Relaxed structures from a DFT study of the gas-phase protolysis Rh(EtCp)(cod) + N2H4 → Rh(NH2NH)(cod) + EtCpH; EtCpH: 1-ethylcyclopentadiene, cod: 1,5-cyclooctadiene

They can include metastable forms and fragments. Learned potentials proposed many of the starting structures.

The products' complex (15 C, 25 H, 2 N and 1 Rh atoms, singlet), relaxed in ωB97X-D3(BJ):
43
pbc="F F F"
Rh 0.054 -0.474 0.373
C 1.057 1.999 -4.585
H 1.401 0.954 -4.521
H 0.748 2.187 -5.625
H 1.919 2.649 -4.365
C -0.092 2.257 -3.614
H -0.947 1.603 -3.863
H -0.464 3.29 -3.738
C 0.245 2.032 -2.17
C 1.405 1.605 -1.631
H 2.329 1.395 -2.176
C 1.244 1.41 -0.176
H 2.102 1.388 0.497
C -0.065 1.76 0.179
H -0.368 2.118 1.163
C -0.77 2.244 -1.072
H -0.998 3.323 -0.973
C 0.748 -0.002 2.395
H 1.424 0.854 2.312
C 1.252 -1.247 2.029
H 2.281 -1.283 1.656
C 0.682 -2.547 2.587
H 0.307 -2.361 3.606
H 1.497 -3.28 2.7
C -0.428 -3.139 1.706
H -1.126 -3.748 2.312
H 0.027 -3.834 0.981
C -1.174 -2.083 0.909
H -1.672 -2.491 0.019
C -1.732 -0.889 1.444
H -2.588 -0.464 0.907
C -1.677 -0.578 2.936
H -1.716 -1.521 3.506
H -2.579 -0.019 3.23
C -0.43 0.234 3.32
H -0.136 0.038 4.369
H -0.674 1.307 3.274
N -0.595 -0.631 -1.511
H -1.718 1.725 -1.285
H -1.316 -1.346 -1.578
N 0.65 -1.309 -1.571
H 1.287 -0.826 -2.194
H 0.604 -2.301 -1.763
